Computed values

| formula | symmetry | case | method | remark | result | experiment |
|---|---|---|---|---|---|---|
| SrLiSn | P-6m2 | - | MACE-MPA-0 (machine-learned potential) | - | lowest zone-center optical phonon frequency (negative if imaginary) 76.58 cm^-1 | - |
| orthorhombic Mn2Pd5Si | Pbam, No. 55 | - | MACE-MPA-0 (machine-learned potential) | not the ground state | lowest zone-center optical phonon frequency (negative if imaginary) 57.90 cm^-1 | - |
| monoclinic BaKBiTe3 | P21/m, No. 11 | - | PET-MAD-S 1.6 (machine-learned potential) | - | lowest zone-center optical phonon frequency (negative if imaginary) 24.76 cm^-1 | - |
| orthorhombic HfSiO4 | Cmmm, No. 65 | - | PBEsol | - | lowest zone-center optical phonon frequency (negative if imaginary) 140.4 cm^-1; average high-frequency dielectric constant 4.381; orientationally averaged refractive index in the long-wavelength limit 2.093 | HfSiO4 (phase not stated): electronic permittivity 3.8 |
| orthorhombic MgScPt4Si2 | Amm2, No. 38 | - | PET-OMAD-S (machine-learned potential) | - | lowest zone-center optical phonon frequency (negative if imaginary) 69.37 cm^-1 | - |
| orthorhombic Cd8SeTe7 | Pmm2, No. 25 | - | MACE-MPA-0 (machine-learned potential) | - | lowest zone-center optical phonon frequency (negative if imaginary) 25.67 cm^-1 | - |
| tetragonal Ir2Ni2GeSi | P4mm, No. 99 | - | HSE06 | - | lowest zone-center optical phonon frequency (negative if imaginary) 68.61 cm^-1 | - |
| WIr2Ga | P4/mmm | - | MACE-MPA-0 (machine-learned potential) | - | lowest zone-center optical phonon frequency (negative if imaginary) 88.19 cm^-1 | - |
| rhombohedral Nb6Pt7 | R-3m, No. 166 | - | r²SCAN | - | lowest zone-center optical phonon frequency (negative if imaginary) 21.87 cm^-1 | - |
| rhombohedral BiAt3 | R-3, No. 148 | - | rev-vdW-DF2 | - | lowest zone-center optical phonon frequency (negative if imaginary) 26.08 cm^-1 | - |
| tetragonal Sc2Rh4Cu2B | I4/mmm, No. 139 | - | MACE-MPA-0 (machine-learned potential) | - | lowest zone-center optical phonon frequency (negative if imaginary) 87.58 cm^-1 | - |
| monoclinic GdSbO4 | P2/c, No. 13 | - | PBEsol | - | lowest zone-center optical phonon frequency (negative if imaginary) 102.8 cm^-1 | - |
| monoclinic AgCuIn4 | C2/m, No. 12 | - | PBEsol | doubtful: it relaxed to a cell whose proportions differ from the given one's by over 8% | lowest zone-center optical phonon frequency (negative if imaginary) 22.56 cm^-1 | - |
| borazine (BNH2) | - | - | PET-MAD-S 1.6+D3(BJ) (machine-learned potential) | - | lowest zone-center optical phonon frequency (negative if imaginary) 43.68 cm^-1 | - |
| rhombohedral InAlO3 | R3c, No. 161 | -2% biaxial strain in the (10-10) plane | r²SCAN | - | lowest zone-center optical phonon frequency (negative if imaginary) 148.7 cm^-1; average high-frequency dielectric constant 3.849; orientationally averaged refractive index in the long-wavelength limit 1.962 | - |
| Hf2AuAl | I4/mmm | - | PET-MAD-S 1.6 (machine-learned potential) | - | lowest zone-center optical phonon frequency (negative if imaginary) 88.95 cm^-1 | - |
| monoclinic SiS2 | P21/c, No. 14 | - | r2SCAN+rVV10 | - | lowest zone-center optical phonon frequency (negative if imaginary) 24.90 cm^-1 | - |
| rhombohedral AlNiO3 | R3c, No. 161 | - | PBEsol | - | lowest zone-center optical phonon frequency (negative if imaginary) 106.7 cm^-1 | - |
| tetragonal Ti6ZnSn | P4/mmm, No. 123 | - | PET-MAD-S 1.6 (machine-learned potential) | - | lowest zone-center optical phonon frequency (negative if imaginary) 96.81 cm^-1 | - |
| SrAg4Ge3 | P4/mmm | - | HSE06 | - | lowest zone-center optical phonon frequency (negative if imaginary) 50.67 cm^-1 | - |
| orthorhombic Co2PtCu2Al3 | Pmm2, No. 25 | - | MACE-MPA-0 (machine-learned potential) | - | lowest zone-center optical phonon frequency (negative if imaginary) 37.02 cm^-1 | - |
| tetragonal Y5BSe4 | I4/m, No. 87 | - | PBEsol | - | lowest zone-center optical phonon frequency (negative if imaginary) 89.97 cm^-1 | - |
| triclinic V2Ga3 | P-1, No. 2 | - | PET-MAD-S 1.6 (machine-learned potential) | - | lowest zone-center optical phonon frequency (negative if imaginary) 128.3 cm^-1 | - |
| rhombohedral BaTiH4 | R-3m, No. 166 | - | PBEsol | - | lowest zone-center optical phonon frequency (negative if imaginary) 94.55 cm^-1 | - |
| trigonal YScAu2Si2 | P3m1, No. 156 | - | PET-MAD-S 1.6 (machine-learned potential) | - | lowest zone-center optical phonon frequency (negative if imaginary) 73.80 cm^-1 | - |
| tetragonal MoIr8 | I4/mmm, No. 139 | - | SevenNet-0 (machine-learned potential) | - | lowest zone-center optical phonon frequency (negative if imaginary) 55.02 cm^-1 | - |
| triclinic C16H8N2 | P-1, No. 2 | at 3 GPa | r2SCAN+D3(BJ) | - | lowest zone-center optical phonon frequency (negative if imaginary) 83.04 cm^-1 | - |
| tetragonal Ag2TlNbO4 | I-42m, No. 121 | - | PBEsol | - | lowest zone-center optical phonon frequency (negative if imaginary) -35.87 cm^-1; average high-frequency dielectric constant 5.746; orientationally averaged refractive index in the long-wavelength limit 2.397; extraordinary minus ordinary refractive index -0.064 | - |
| tetragonal Ta4RhAl | I422, No. 97 | - | HSE06 | - | lowest zone-center optical phonon frequency (negative if imaginary) 64.68 cm^-1 | - |
| C5Cl2BrI2N | P21/c | - | HSE06+D3(BJ) | - | lowest zone-center optical phonon frequency (negative if imaginary) 14.68 cm^-1 | - |
| cubic TiTa4Mo | F-43m, No. 216 | - | HSE06 | - | lowest zone-center optical phonon frequency (negative if imaginary) -58.18 cm^-1 | - |
| TaHfW4 | C2/m | - | PET-MAD-S 1.6 (machine-learned potential) | - | lowest zone-center optical phonon frequency (negative if imaginary) 106.9 cm^-1 | - |